formula & symmetry & system & theory & remark & result \\
\hline
Cu substituting for one Si atom at a depth of 0.6 Å in Co/Si-terminated CoSi(100) & - & - & BEEF-vdW on rescaled rev-vdW-DF2 geometries & the same calculation in rev-vdW-DF2 missed its lab check on pure metals & E$_{seg}$ (vs. equivalent site 4.4 Å deep, negative when this site is preferred) -0.17 eV \\
amorphous SiOC (9 at.% C, no H, modeled as Si$_{42}$C$_{10}$O$_{64}$) & - & one CH4 molecule & rev-vdW-DF2 on r²SCAN+rVV10 geometries & not checked against measurements; the glass is a bond-switching model & activation energy for permeation, from the gas phase to the top of the easiest path through the glass (median of 5 cells) 1.36 eV; median diffusion activation energy E$_D$ (5 cells, maximum along the most favourable pathway through the glass, measured from the most stable site) 1.73 eV \\
adsorbate-free Ru (0001) facet & - & surface Ru atom (bonded to 9 Ru, and to C of the adsorbate; level with the adsorbate-free surface's top heavy atom; one of 3 alike) beside the adsorbed product of the step Ru(dmbd)(CO)3 → C9H9O3Ru* + H* (Ru(dmbd)(CO)3 dissociates at a C-H bond of one of the diene's methyls; dmbd = 2,3-dimethylbutadiene), areal coverage of 0.99 per square nanometer & r²SCAN on r²SCAN+rVV10 geometries & the product may have lower forms & Q$_{Bader}$ of Ru (ground state) 0.05 e; QTAIM charge of Ru in the presence of the core hole, including the hole's charge -0.23 e; peak-to-peak variation of the initial-state ruthenium 3d5/2 shift among like atoms 0.07 eV \\
diamond cubic elemental silicon & - & niobium at an interstitial site, charge +2, spin 3/2, about Td symmetry, nucleus: Si with 4 Si at 2.34 to 2.44 Å and 1 Nb at 2.49 Å, 2.49 Å from the atom with the most spin, mean of 4 alike & DD-PBE0 on HSE06 geometries & sensitive to the k-mesh & Voronoi atomic spin population ρ 0.073 electrons \\
O⁻ production by DEA to gas-phase MoO$_2$ with MoO as the neutral fragment & - & - & r²SCAN-D4//ωB97X-D3(BJ) & not checked against measurements & thermochemical threshold at 0 K 5.06 eV \\
alpha-quartz SiO2 & P3221 & N on O's site next to interstitial Li, charge 0, atom: N with 2 Si at 1.63 Å and 1 Li at 1.93 Å, part of the defect & DFT (r2SCAN) & - & QTAIM atomic charge of N in the ground state -2.26 e \\
structurally rearranged model of a-Si$_3$N$_4$ with F and NH species & - & one impact of a neutral 50 eV Ar atom, incident along the normal, on a line that passes 1.77 Å from H 0.7 Å above the top and 1.30 Å from N at the top, slab at 0 K & r²SCAN molecular dynamics & not checked against measurements; a longer run might end differently; one trajectory, not a mean; a learned potential made the glass & number of the slab's bonds left broken (between the atoms that remain, after relaxing) 3; number of new bonds in the slab (between the atoms that remain, after relaxing) 5 \\
homogeneous gas-phase reaction in which Si(CH$_3$)$_3$(N(CH$_3$)$_2$) exchanges a ligand with AlH$_3$ to yield SiH(CH$_3$)$_2$(N(CH$_3$)$_2$) and AlH$_2$(CH$_3$) & - & - & PBE0-D3(BJ)//ωB97X-D3(BJ) & not checked against measurements & enthalpy change of the reaction at 298 K 2.0 kJ mol⁻¹ \\